CaB2C2 (I4/mcm, tetragonal), (100) slab, film thickness 10.7 Å
functional: GAM
surface energy: 1.89 J/m2

VSe2, neutral Se vacancy in a sheet, 36-atom cell, V-rich
functional: DFT-r2SCAN
remark: doubtful: it includes the strain energy of another functional's geometry
E_form: 1.28 eV